- Cd2Al4Cr3Te12 [C2/m], (001) surface: r2SCAN+rVV10 work function 4.6 eV